Simulation summary

[r2SCAN+rVV10] indium tantalum fluoride (InTaF₈) [P4/m, No. 83]: total magnetic moment per atom = 0.0 Bohr magnetons per atom
[HSE06] barium hafnium phosphide (BaHfP₂) [R3̄m, No. 166]: total magnetic moment per atom = 0.0 Bohr magnetons per atom
[r²SCAN] LuThMn₁₈Co₂₀ intermetallic [I4/m, No. 87]: total magnetic moment per atom = 2.0 Bohr magnetons per atom
[r²SCAN] In2Cr3O12 [R-3]: total magnetic moment per atom = 0.0 Bohr magnetons per atom
[r2SCAN+rVV10] hafnium nickel arsenide (Hf₃Ni₃As₄) [I4̄3d, No. 220]: total magnetic moment per atom = 0.0 Bohr magnetons per atom
[r²SCAN] V₃Ni₁₃Zn₂ intermetallic [Cmmm, No. 65] (remark: the magnetic order is undecided): total magnetic moment per atom = 0.0 Bohr magnetons per atom
[r²SCAN] IrPt6CuSi4 [P-43m]: total magnetic moment per atom = 0.0 Bohr magnetons per atom
[r²SCAN] thallium tantalum sulfide (TlTa₆S₄) [Pmc2₁, No. 26]: total magnetic moment per atom = 0.0 Bohr magnetons per atom